Calculated properties

The (110) surface of Fe3In [Pm-3m] was studied in r²SCAN, where its WF equals 4.20 eV. The (001) surface plane of Nd$_2$SiS [I4$_1$/amd, #141] was studied in r2SCAN+rVV10, where its WF equals 3.63 eV. Within r²SCAN, the (100) surface plane of Rh$_6$AuIn$_5$ [Cmmm, #65] is found to have a WF of 4.64 eV. Within r²SCAN, the (111) surface plane of Ta$_3$Sn [Pm-3n, #223] is found to have a WF of 4.10 eV. Within r²SCAN, the (110) surface plane of TmAu$_4$ [I4/m, #87] is found to have a WF of 4.79 eV. Within r²SCAN, the (100) surface plane of Ba$_3$Zn$_2$Ga [C2/c, #15] is found to have a WF of 2.30 eV. Within r²SCAN, the (001) surface plane of Ti$_4$NbSiSb$_2$ [I4/mcm, #140] is found to have a WF of 3.84 eV. Within r²SCAN, the (301) surface plane of Cu$_3$Se$_2$ [P-42$_1$m, #113] is found to have a WF of 5.24 eV. Within r²SCAN, the (010) surface plane of HfNb$_3$ [Immm, #71] is found to have a WF of 4.57 eV. Within r2SCAN+rVV10, the (100) surface plane of Sr$_2$Pd$_2$Sn [C2/c, #15] is found to have a WF of 2.63 eV. Within r²SCAN, the (211) surface plane of Ag$_8$Se [I4/mmm, #139] is found to have a WF of 4.49 eV. Within r²SCAN, the (10-17) surface of Y2GeS [R-3m] is found to have a WF of 3.82 eV. Within r²SCAN, the (010) surface of Ti6N5 [C2/m] is found to have a WF of 2.85 eV. Within r²SCAN, the (111) surface plane of Fe$_3$Sn$_7$ [Im-3m, #229] is found to have a WF of 4.23 eV. Within r²SCAN, the (10-11) surface plane of Ba$_3$MoN$_3$ [P6$_3$/m, #176] is found to have a WF of 2.11 eV. Within GGA-PBEsol, the (001) surface plane of Ti$_2$CuSb$_3$ [P-4m2, #115] is found to have a WF of 4.45 eV.